* Hf3ZrTi2N6 in P4/mmm, neutral N vacancy (next to 2 Hf and 4 Ti), 48-atom cell: rMS-RPBEl density of states within about 0.4 eV of the Fermi level 0.376 states/eV per atom
* Au$_{4}$Ag$_{5}$InSn$_{2}$ in P3m1, neutral Au vacancy (V$_\text{Au}$) (site 1 of 4), periodic cell with 48 atoms: PBEsol density of states within about 0.4 eV of the Fermi level 0.307 states/eV per atom
* Nb$_{2}$Cr$_{3}$Al in R$\bar{3}$m: TM density of states within about 0.4 eV of the Fermi level 0.644 states/eV per atom
* TiPtAuCu in I$\bar{4}$m2, neutral Au vacancy (V$_\text{Au}$), periodic cell with 32 atoms: HSE06 density of states within about 0.4 eV of the Fermi level 0.348 states/eV per atom
* FeCo$_{3}$Ni$_{12}$ in P4/mmm: PBEsol density of states within about 0.4 eV of the Fermi level 1.264 states/eV per atom, spin polarisation near the Fermi level -70.80 %, shear modulus (Hill average) 111.7 GPa, Young's modulus (Hill average) 288.5 GPa, elastic constant C11 321.6 GPa, elastic constant C12 183.4 GPa
* BaAu$_{4}$Bi in F$\bar{4}$3m, Ga at the Au position (Ga$_\text{Au}$), 1 of 16 replaced: r2SCAN+SOC density of states within about 0.4 eV of the Fermi level 0.301 states/eV per atom
* Ca$_{2}$Ni$_{4}$InSb$_{3}$ in P$\bar{4}$m2, neutral Ca vacancy (V$_\text{Ca}$), periodic cell with 30 atoms: HSE06 density of states within about 0.4 eV of the Fermi level 0.405 states/eV per atom
* CaPtGe in P2$_{1}$3, Ta at the Ca position (Ta$_\text{Ca}$), 1 of 8 replaced: r2SCAN density of states within about 0.4 eV of the Fermi level 0.384 states/eV per atom
* NiAl2O4 in I41/amd, Ru substituting for Al, 1 in 8: LDA density of states within about 0.4 eV of the Fermi level 0.542 states/eV per atom, spin polarisation near the Fermi level -82.32 %, net spin moment of the cell 8.938 μB, largest spin moment on one atom 1.563 μB
* Ta$_{2}$NbCN$_{2}$ in P3m1, B at the N position (B$_\text{N}$) (next to 6 Ta), 1 of 8 replaced: PBEsol density of states within about 0.4 eV of the Fermi level 0.502 states/eV per atom
* NbCoSi in P4/nmm, In at the Si position (In$_\text{Si}$), 1 of 8 replaced: HSE06 density of states within about 0.4 eV of the Fermi level 0.315 states/eV per atom
* Zr6InAl in Pm-3, neutral Al vacancy, 32-atom cell: r2SCAN density of states within about 0.4 eV of the Fermi level 1.099 states/eV per atom
* GeSi$_{7}$C$_{7}$Sn in P3m1, Al at the Si position (Al$_\text{Si}$) (site 4 of 7), 1 of 21 replaced: LDA density of states within about 0.4 eV of the Fermi level 0.080 states/eV per atom
* Hf$_{3}$ZrSe$_{6}$ in R$\bar{3}$: r2SCAN density of states within about 0.4 eV of the Fermi level 0.431 states/eV per atom, energy of mixing from Hf2Se3 and Zr2Se3 in the R-3 structure -3.226 meV/atom
* LaRh$_{2}$CoB in P4/mmm: r2SCAN density of states within about 0.4 eV of the Fermi level 0.380 states/eV per atom, spin polarisation near the Fermi level -69.24 %, largest spin moment on one atom 1.144 μB
* LiZrMn$_{2}$Se$_{6}$ in P$\bar{3}$m1: PBEsol density of states within about 0.4 eV of the Fermi level 0.392 states/eV per atom, spin polarisation near the Fermi level 49.76 %, largest spin moment on one atom 3.803 μB
* Mg2Au4Sn in C2/m, Ag substituting for Au (next to 8 Au and 6 Mg), 1 in 24: vdW-DF2 (remark: doubtful) density of states within about 0.4 eV of the Fermi level 0.303 states/eV per atom
* MgLa$_{2}$CoC in P4/mmm: HISS density of states within about 0.4 eV of the Fermi level 0.501 states/eV per atom
* Sc4Ru3Ga in R-3m, neutral Sc vacancy (next to 1 Ga, 7 Ru and 6 Sc), 32-atom cell: r2SCAN density of states within about 0.4 eV of the Fermi level 0.503 states/eV per atom
* RuBiO$_{4}$ in Cmcm: PBEsol density of states within about 0.4 eV of the Fermi level 0.510 states/eV per atom, spin polarisation near the Fermi level 12.39 %, largest spin moment on one atom 0.362 μB
* BaAuGe in P63/mmc: r2SCAN density of states within about 0.4 eV of the Fermi level 0.705 states/eV per atom
* rutile VO2 in P42/mnm: HSE06 density of states within about 0.4 eV of the Fermi level 0.029 states/eV per atom, spin polarisation near the Fermi level 99.92 %, largest spin moment on one atom 0.893 μB
* Hf$_{2}$WTiC$_{4}$ in R3m, O at the C position (O$_\text{C}$) (next to 3 Hf and 3 W), 1 of 16 replaced: HISS density of states within about 0.4 eV of the Fermi level 0.146 states/eV per atom
* MoCrC2 in P-3m1: HISS density of states within about 0.4 eV of the Fermi level 0.331 states/eV per atom
* γ2-Mn5Al8 in R3m, Pd substituting for Mn (next to 6 Al and 6 Mn), 1 in 10: HSE06 density of states within about 0.4 eV of the Fermi level 0.352 states/eV per atom, spin polarisation near the Fermi level -16.32 %, net spin moment of the cell 33.23 μB, largest spin moment on one atom 4.003 μB
* C15 TaV$_{2}$: OFR2 density of states within about 0.4 eV of the Fermi level 1.425 states/eV per atom
* Rh$_{5}$Sn$_{7}$ in I4mm: PBEsol density of states within about 0.4 eV of the Fermi level 0.433 states/eV per atom
* Ga4Al2PSb5 in Cm: PBEsol density of states within about 0.4 eV of the Fermi level 0.062 states/eV per atom
* Ta$_{2}$Mo$_{3}$CrC$_{6}$ in P3m1: PBEsol density of states within about 0.4 eV of the Fermi level 0.439 states/eV per atom
* Sn$_{5}$Te$_{6}$ in C2/m, In at the Sn position (In$_\text{Sn}$) (site 1 of 3), 1 of 15 replaced: HSEsol density of states within about 0.4 eV of the Fermi level 0.416 states/eV per atom
* Pd$_{2}$Ni$_{3}$GeSi$_{3}$ in Amm2: r2SCAN density of states within about 0.4 eV of the Fermi level 0.345 states/eV per atom
* Mg$_{2}$Rh$_{2}$Si in P4/mbm, neutral Rh vacancy (V$_\text{Rh}$), periodic cell with 40 atoms: HSE06 density of states within about 0.4 eV of the Fermi level 0.288 states/eV per atom